Calculated properties

DFT (PBEsol) run on In6Pd in P4/mmm finished: V/N = 24.0 A^3/atom
PET-OMat-S (machine-learned potential) run on Sm2YMn4Sn4 in Immm finished: G_VRH = 33.61 GPa, Young's modulus E in the Hill approximation = 85.01 GPa, Poisson's ratio (Voigt–Reuss–Hill average) = 0.265, polycrystalline longitudinal sound velocity = 3.801 km/s, polycrystalline shear wave velocity = 2.151 km/s, Debye temperature from elastic wave velocities = 252.2 K
HSE12s run on RbInBiH in R3m (remark: doubtful) finished: directionally averaged hole effective mass (harmonic mean) = 0.073 m_0
GW (G0W0@PBEsol) run on lanthanum fluoride in P6_3/mmc, uniaxial [0001] strain of +2% finished: strong optical absorption onset E_onset at 10 μm⁻¹ = 10.96 eV, R(589 nm) = 5.038 %, optical constant n at 589 nm = 1.579, optical constant k at λ = 589 nm = 0.000, optical constant n at 193 nm = 1.655, optical constant k at λ = 193 nm = 0.000; vs observed: unstrained LaF3 (P-3c1): refractive index 1.592 (single crystal, at 1064 nm, 300 K)
WC run on ZnCu2Pt2 in R-3m (remark: doubtful: it includes the strain energy of another functional's geometry) finished: ΔEf = -0.11 eV atom⁻¹
DFT-LDA run on tetragonal yttrium disilicide, under biaxial strain of +3.6% in the (001) plane finished: electronic DOS in a window of about ±0.2 eV centered on the Fermi energy = 0.476 states/eV per atom, average in-plane stress (σxx + σyy)/2 (tensile > 0) = 1.772 GPa
HSE06 hybrid DFT run on NaAgO2 in Pmmm finished: ΔEf = -0.52 eV atom⁻¹
MACE-MPA-0+D3(BJ) (machine-learned potential) run on ZrTe5 in Cmcm, -3% biaxial strain in the (001) plane finished: V/N = 31.1 A^3/atom
HSE06 hybrid DFT run on Co5Al6 in Immm, +1.6% uniaxial strain along [100] finished: V/N = 12.1 A^3/atom
N12 run on europium(III) fluoride in P6_3/m finished: net magnetization = 1.50 Bohr magnetons per atom
SevenNet-0 (machine-learned potential) run on V2CuZn in Ama2 (remark: without LO-TO splitting) finished: highest-frequency Γ mode without LO–TO splitting = 307 1/cm
DFT (PBEsol) run on PbRuLa3 in Pm-3m finished: V/N = 31.3 A^3/atom
DFT (PBEsol) run on Hf2CBi in P6_3/mmc finished: bulk modulus = 140 GPa
DFT (PBEsol) run on Al4As3Sb in R3m, uniaxial [0001] strain of -2% finished: CBM effective mass = 0.32 m_0
DFT-LDA run on BaTi2HfO6 in P4/mmm finished: electronic DOS in a window of about ±0.2 eV centered on the Fermi energy = 0.461 states/eV per atom
r²SCANh run on C5H5ClIN in P21/m, -0.75% uniaxial strain along [001] finished: calculated Eg (direct) = 3.045 eV